- GeC₂P₄ (Pn3̄m, no. 224): HSE06 computed band gap 0.0 eV
- KReBr₆ (R3̄, no. 148): PET-OMat-S (machine-learned potential) minimum optical phonon frequency ω_min at the Γ point (imaginary modes negative) 26.02 cm⁻¹
- C₁₀H₆Te₂ (P1̄, no. 2), (001) in-plane biaxial strain of -1.2%: rVV10 orientationally averaged effective hole mass (harmonic average) 1.383 mₑ, strain energy 0.151 meV/atom, ⟨σ∥⟩ (tension positive) -0.382 GPa
- Sn7C3 (Cm): PET-OMAD-S (machine-learned potential) V/N 24 Å³ per atom
- Mo₇Co (Im3̄m, no. 229): PET-OMat-S (machine-learned potential) enthalpy of formation 0.1 eV per atom
- YTaN₂O (Fmmm, no. 69): PBEsol orientationally averaged effective hole mass (harmonic average) 0.308 mₑ
- CuAg₂NbS₃Te (Cm, no. 8), ordered Cm structure with 50% unlike-atom pairs: optPBE-vdW (remark: doubtful: it includes the strain energy of another functional's geometry) enthalpy of formation -0.5 eV per atom
- ordered PbHg₂S₀.₅Se₂.₅ (P3m1, no. 156): HSE06 conduction-band effective mass 0.11 mₑ